Calculated properties

With PBE, we obtain for Ti2MoCo2Si3 in Cmcm, orthorhombic a density of states within about 0.4 eV of the Fermi level of 0.575 states/eV per atom and an energy of mixing from Ti3Co2Si3 and Mo3Co2Si3 in the Cmcm structure of -55.32 meV/atom.
With r2SCAN, we obtain for NbWSe4 in P-6m2, hexagonal a density of states within about 0.4 eV of the Fermi level of 0.381 states/eV per atom.
With LDA, we obtain for Ge2PbC3 in P3m1 a density of states within about 0.4 eV of the Fermi level of 0.174 states/eV per atom.
With r2SCAN, we obtain for rock-salt HfC in Fm-3m a density of states within about 0.4 eV of the Fermi level of 0.114 states/eV per atom.
With PBE, we obtain for Ni2Zn3Si in Fd-3m (remark: doubtful) a density of states within about 0.4 eV of the Fermi level of 0.317 states/eV per atom.
Calculations on a Pd substitutional on Au in aurostibite (AuSb2) (1 in 8) with PBEsol yield a density of states within about 0.4 eV of the Fermi level of 0.412 states/eV per atom.
Calculations on a neutral interstitial Cu atom in Si4CGe3 in Cm, monoclinic (32-atom cell) with GFN1-xTB (tight binding) yield a density of states within about 0.4 eV of the Fermi level of 0.135 states/eV per atom.
With PBE, we obtain for a Cd substitutional on Al in PtCuAl4 in I422, tetragonal (1 in 16) a density of states within about 0.4 eV of the Fermi level of 0.374 states/eV per atom.
Calculations on Nb2P2SeS in Imm2 with PBE yield a density of states within about 0.4 eV of the Fermi level of 0.497 states/eV per atom.
With r2SCAN+D3(BJ)-ATM, we obtain for a neutral interstitial H atom in HfTh3Pd12 in P-3m1, trigonal (32-atom cell) a density of states within about 0.4 eV of the Fermi level of 0.229 states/eV per atom.
Calculations on Ti4V3MoN4 in Pmm2, orthorhombic with LAK yield a density of states within about 0.4 eV of the Fermi level of 0.602 states/eV per atom.
With PBEsol, we obtain for GeSi3C3Sn in Cm a density of states within about 0.4 eV of the Fermi level of 0.098 states/eV per atom.